At the HISS level, B1 MgTe shows an optical transition energy (median) of 5.352 eV. According to TASK, SrHfO3 (space group P4/mbm) has an optical transition energy (median) of 11.23 eV. According to r2SCAN meta-GGA, Cu3PS4 (space group I-42m) has an optical transition energy (median) of 4.352 eV. According to HSE06 hybrid DFT, ZrNH (space group P4/nmm) has an optical transition energy (median) of 6.129 eV. According to DFT (PBEsol), GaAlInN3 (space group Cc) has an optical transition energy (median) of 6.581 eV and a GaAl2N3–GaIn2N3 mixing energy (Cc endmembers as reference) of 13.98 meV atom⁻¹. At the DD-PBE0 level, WTeO6 (space group R-3) shows an optical transition energy (median) of 6.957 eV. At the DFT (PBEsol) level, Al4C3 (space group C2/m) (remark: doubtful: it relaxed to a cell whose proportions differ from the given one's by over 8%) shows an optical transition energy (median) of 5.548 eV. At the rMGGAC level, Li3PSe4 (space group I-42m) shows an optical transition energy (median) of 7.493 eV. At the HSE06 hybrid DFT level, Cu2CdGeSe3S (space group Cm) shows an optical transition energy (median) of 4.902 eV. According to BEEF-vdW, GaGeS3 (space group P-31m) has an optical transition energy (median) of 5.074 eV. At the r²SCAN+D3(BJ) level, GeS2 (space group P4_2/nmc) shows an optical transition energy (median) of 6.305 eV. According to HSE06 hybrid DFT, Tl2InWO3F3 (space group R3) has an optical transition energy (median) of 7.391 eV.